Computed values

According to EAM (force field), the Pd4Au4Ag(100) surface [No. 139] (t_film = 16.9 Å) has a surface energy of 1.49 J/m². At the MACE-MPA-0 (machine-learned potential) level, the Y3CoTe(110) surface [No. 11] (t_film = 6.9 Å) shows a surface energy of 0.90 J/m². According to GGA-PBEsol, the B2 USb(110) surface (t_film = 7.8 Å) has a surface energy of 1.00 J/m². According to PET-OMat-S (machine-learned potential), the Nb3WC4(11-20) surface [No. 166] (t_film = 4.7 Å) has a surface energy of 2.63 J/m². According to PET-OMat-S (machine-learned potential), the IrCo4Pt(10-10) surface [No. 164] (t_film = 4.5 Å) has a surface energy of 2.21 J/m². At the r²SCAN level, the In2AlPAs2(10-10) surface [No. 164] (t_film = 10.0 Å) shows a surface energy of 0.58 J/m². At the r2SCAN+D3(BJ) level, the HgS(101) surface [No. 136] (t_film = 14.4 Å) shows a surface energy of 0.11 J/m². At the LDA level, the Pt2PdCu3(110) surface [No. 123] (t_film = 3.9 Å) (remark: doubtful: it includes the strain energy of another functional's geometry) shows a surface energy of 2.50 J/m². According to HSE, the Tl2PdClBr3(010) surface [No. 38] (t_film = 15.2 Å) has a surface energy of 0.14 J/m². At the r²SCAN level, the LaCo4B4(001) surface [No. 86] (t_film = 3.8 Å) shows a surface energy of 2.62 J/m². According to rev-vdW-DF2, the V4Rh(001) surface [No. 12] (t_film = 13.1 Å) (remark: doubtful: it includes the strain energy of another functional's geometry) has a surface energy of 3.09 J/m². According to HSE, the Mg13Mn(110) surface [No. 12] (t_film = 14.2 Å) (remark: not the ground state; doubtful: it includes the strain energy of another functional's geometry) has a surface energy of 0.71 J/m². At the GGA-PBEsol level, the Sc3HfCu2(110) surface [No. 123] (t_film = 9.0 Å) shows a surface energy of 1.44 J/m². At the r2SCAN-L level, the VRh2Ga(110) surface [No. 123] (t_film = 7.9 Å) (remark: doubtful: it includes the strain energy of another functional's geometry) shows a surface energy of 1.89 J/m². According to PET-OMat-S (machine-learned potential), the Rb2HfCl6(10-11) surface [No. 148] (t_film = 11.6 Å) has a surface energy of 0.04 J/m². According to GGA-PBEsol, the (010) surface of Cr5Al [Cmmm] (12.1 Å film) (remark: doubtful) has a surface energy of 3.43 J/m². At the PET-MAD-S 1.6 (machine-learned potential) level, the (0001) surface of Pt2AuTe3 [P-3m1] (10.2 Å film) shows a surface energy of 0.24 J/m². According to r2SCAN+SOC, the Sc2RuZn2(101) surface [No. 139] (t_film = 9.4 Å) (remark: doubtful: it includes the strain energy of another functional's geometry) has a surface energy of 1.82 J/m². At the MS-PBEl level, the Ca2MgO3(001) surface [No. 71] (t_film = 9.8 Å) (remark: doubtful: it includes the strain energy of another functional's geometry) shows a surface energy of 1.40 J/m². According to vdW-DF3-opt1, the RbNaHgF6(11-20) surface [No. 149] (t_film = 8.8 Å) (remark: doubtful: it includes the strain energy of another functional's geometry) has a surface energy of 0.31 J/m². According to optB86b-vdW, the LaZrPd2Sb2(11-20) surface [No. 164] (t_film = 9.1 Å) (remark: doubtful: it includes the strain energy of another functional's geometry) has a surface energy of 1.30 J/m². According to GGA-PBEsol, the MgTi5(11-20) surface [No. 187] (t_film = 7.3 Å) has a surface energy of 1.79 J/m². According to GGA-PBEsol, the NiSb2(001) surface [No. 205] (t_film = 9.3 Å) has a surface energy of 0.65 J/m². At the r²SCAN level, the (110) surface of V3Ru2 [P4/mmm] (8.4 Å film) shows a surface energy of 2.76 J/m².